LaZr4Se8 in R-3m; r2SCAN+rVV10; resistivity times mean free path along worst axis 177 ×10⁻¹⁶ Ω m²
SrIr₂GaSn in P4/nmm; r²SCAN; width of hyperbolic range 0.00 eV; mean interband ε2 from 800 to 2500 nm 34
La₂Mg₄RuCu in Amm2; r²SCAN; mean Bader basin volume (La) 27.2 Å³; mean Bader basin volume (Mg) 12.8 Å³; mean Bader basin volume (Ru) 44.8 Å³; mean Bader basin volume (Cu) 36.6 Å³
CmTlPo₂ in R-3m; HSE06; calculated band gap 0.9 eV
C11H8AgN5O3 in P-1; r2SCAN+rVV10; energy above hull 411 meV/atom; cohesive energy 4.97 eV/atom; density 2.19 g/cm³
TiPt₃Cu₂ in Cmmm; r²SCAN; plasma frequency 4.52 eV; rms Fermi velocity 5.27 ×10⁵ m/s; resistivity times mean free path 13.9 ×10⁻¹⁶ Ω m²; lowest plasma frequency 4.02 eV; highest plasma frequency 4.76 eV; resistivity times mean free path along best axis 12.6 ×10⁻¹⁶ Ω m²
InNbSeS in P3m1; r²SCAN; mean Bader charge (In) 0.36 e; mean Bader charge (Nb) 1.50 e; mean Bader charge (Se) -0.84 e; mean Bader charge (S) -1.02 e
SrCa₅Ga₆ in Cmmm; r²SCAN; resistivity times mean free path along worst axis 24.3 ×10⁻¹⁶ Ω m²
CsWBr₆ in R3m; r2SCAN+U+rVV10; hole mass (in the ab plane) 3.5 m_e; hole mass (along c) 4.9 m_e
La₃Rh₄Si₄ in I-43m; r²SCAN; field gradient Vzz (La) -34.0 ×10²¹ V/m²; field gradient's asymmetry (La) 0.00; quadrupole coupling size (La) 169 MHz; highest NQR line (La) 36.2 MHz; field gradient Vzz (Rh) -0.97 ×10²¹ V/m²; field gradient's asymmetry (Rh) 0.00
NaSCN·2H₂O in P-1; r2SCAN+rVV10; bulk modulus 19 GPa
SrAu₁₀Ga₂ in Fmmm; r²SCAN; states at the Fermi level 0.26 per eV per atom
NiPS3 in R-3; r2SCAN+rVV10 shifted to the HSE06 gap; refractive index at 589 nm (across c) 3.05; refractive index at 589 nm (along c) 2.42
SrCr3(BO3)4 in R32; r2SCAN+U; mean Bader charge (Sr) 1.66 e; mean Bader charge (Cr) 2.02 e; mean Bader charge (B) 2.42 e; mean Bader charge (O) -1.45 e
Mg₆Rh₂Pt in P4₂/mnm; r²SCAN; mean Bader basin volume (Mg) 6.6 Å³; mean Bader basin volume (Rh) 40.9 Å³; mean Bader basin volume (Pt) 30.9 Å³
CrTiSbO6 in P42nm; r2SCAN+U; bulk over shear modulus 1.95; longitudinal sound speed 8.30 km/s; transverse sound speed 4.58 km/s; mean sound speed 5.10 km/s; Debye temperature 689 K; minimum lattice thermal conductivity 2.0 W/(m K)
Ge₄SbTe₅ in Immm; r2SCAN+rVV10; field gradient Vzz (Sb) -8.37 ×10²¹ V/m²; field gradient's asymmetry (Sb) 0.45; quadrupole coupling size (Sb) 110 MHz; highest NQR line (Sb) 31.8 MHz
CsPr(CO₃)₂ in P-1; r²SCAN; mean electron mass 2.10 m_e
C14H8Cl2FeN5S2 in P-1; r2SCAN+rVV10; energy of formation -0.1 eV/atom
C9H10F6O5 in P21; r2SCAN+rVV10 shifted to the HSE06 gap; refractive index at long wavelengths 1.49; electronic permittivity 2.21; refractive index at 589 nm 1.49; birefringence at long wavelengths 0.035; birefringence at 589 nm 0.036; Abbe number 85
InV₂O₆ in P-1; HSE06; calculated band gap 2.3 eV
SrIr2Ge2 in I4/mmm; r²SCAN; nearest neighbours (Ir–Ge) 2.46 Å; nearest neighbours (Sr–Ge) 3.29 Å
RbAuI2Br2 in P21/c; r2SCAN+rVV10; electron density of states mass 2.9 m_e; effective density of conduction states at 300 K 1.2e+20 per cm³; distance to the next conduction band 0.00 eV; hole mass 0.99 m_e; hole density of states mass 6.4 m_e; effective density of valence states at 300 K 4.1e+20 per cm³
VMnRuZn in F-43m; r²SCAN; mean Bader basin volume (V) 10.4 Å³; mean Bader basin volume (Mn) 12.4 Å³; mean Bader basin volume (Ru) 18.5 Å³; mean Bader basin volume (Zn) 12.1 Å³